Formula; Case; Functional; Remark; Gibbs free energy of the intermediate (bond intact, new non-water ligand on the metal) relative to the separated reactants at 25 °C [kJ mol⁻¹]; Product-complex free energy at 25 °C, referenced to the free reactants [kJ mol⁻¹]
Ga–O bond cleavage in Ga(OH)2(H2O)-OGa(OH)2(H2O) (Ga2O3 cluster model) by acetic acid in aqueous solution; plus 3 explicit H2O, etchant conc. 1 M, route beginning with attachment of the incoming group to the metal; ωB97M-V/C-PCM//B3LYP-D4; "this method missed its lab check; includes the metal's uptake of water; the metal may hold too few waters; forms with a further bridge, which can be much lower, were left out"; -44.2; -12.8